* amorphous InGaZnO4 with a low mass density of 4.75 g cm⁻³, O atom (bonded to 2 In and 1 Zn; 3.43 Å from the defect) at interstitial H (charge +1; as a hydroxyl; nearest metals Zn at 2.5 Å, In at 2.6 Å, Ga at 2.6 Å, Zn at 2.6 Å and Zn at 2.8 Å): r²SCAN (remark: such values missed their lab check; a learned potential made the glass; includes a lasting rearrangement of the glass) nuclear quadrupole coupling constant C_Q of ¹⁷O 4.92 MHz, quadrupolar asymmetry parameter ηQ 0.32